formula & space group & theory & density of states at the Fermi level [per eV per atom] \\
\hline
Sc$_{3}$Ta$_{2}$WC$_{6}$ & C2/m, monoclinic & r²SCAN & 0.19 \\
Ca$_{2}$Sn$_{2}$Bi & P4/mbm, tetragonal & r2SCAN+rVV10 & 0.23 \\
Rh$_{8}$GeSb$_{2}$ & Immm, orthorhombic & r²SCAN & 0.35 \\
Ti$_{3}$Pd$_{2}$Zn & Pmmm, orthorhombic & r²SCAN & 0.73 \\
HfMo7 & Im-3m & r²SCAN & 0.47 \\
Cs3CaIn2Br9 & P-3m1 & r2SCAN+rVV10 & 0.016 \\
La$_{2}$TiPd$_{3}$Sn$_{4}$ & P$\bar{4}$m2, tetragonal & r²SCAN & 0.42 \\
TiCoIrGa & F$\bar{4}$3m, cubic & r²SCAN & 0.30 \\
WRh$_{2}$Zn$_{2}$ & Cmmm, orthorhombic & r²SCAN & 0.42 \\
Y$_{6}$RuPd$_{5}$ & Cmmm, orthorhombic & r²SCAN & 0.54 \\
Co$_{2}$Ni$_{3}$Pt$_{4}$ & C2/m, monoclinic & r²SCAN & 0.76 \\
Hf5MnSb2 & I4/mcm & r²SCAN & 0.75 \\
Zr$_{6}$RhAu & Pm$\bar{3}$, cubic & r²SCAN & 1.26 \\
Sn$_{4}$As$_{6}$P & Cc, monoclinic & r2SCAN+rVV10 & 0.27 \\
Sn3TeSe6 & P21/m & r2SCAN+rVV10 & 0.009 \\
Nb$_{9}$Pt$_{4}$Ga & I4/mcm, tetragonal & r²SCAN & 0.73 \\